Calculations on the Ir interstitial (Ir_i) in alpha-aluminum oxide (R-3c, No. 167) (charge 0, spin 1/2, about C1 symmetry, nucleus: Al with 6 O at 1.85 to 1.97 Å, 4.11 Å from the atom with the most spin) with HSE06 hybrid DFT (remark: this charge is never the stable one) yield a ²⁷Al nuclear quadrupole coupling constant (NQCC) of 1.91 MHz, a η of 0.62, a spin density integrated over the atom's Voronoi cell of 0.006 electrons, a site-projected net spin of s character (PAW sphere) of 0.002 electrons, a PAW-sphere p spin population of the atom of 0.003 electrons and a d-orbital spin population in the atom's PAW sphere of 0.001 electrons.
With HSE06 hybrid DFT, we obtain for the complex formed by an Al vacancy defect and a substitutional B impurity at the Al site (Vac_Al–B_Al) in AlN (aluminum nitride) (charge -1, spin 1, about C1 symmetry, nucleus: Al with 4 N at 1.87 to 1.93 Å, 4.72 Å from the atom with the most spin) a ²⁷Al nuclear quadrupole coupling constant (NQCC) of 6.29 MHz, a η of 0.10, a spin density integrated over the atom's Voronoi cell of -0.002 electrons, a site-projected net spin of s character (PAW sphere) of -0.003 electrons, a PAW-sphere p spin population of the atom of -0.005 electrons and a d-orbital spin population in the atom's PAW sphere of 0.003 electrons.